Simulation summary

Within HSE06+D3, Zr3S2Se4 (space group R3, rhombohedral) (at 1 GPa) is found to have a lowest optical-branch frequency at the BZ center (negative for an imaginary mode) of 67.59 1/cm. RuCo2Ag (space group P3m1) (at 9 GPa) was studied in optB86b-vdW, where its magnetic moment per atom equals 0.70 μB/atom.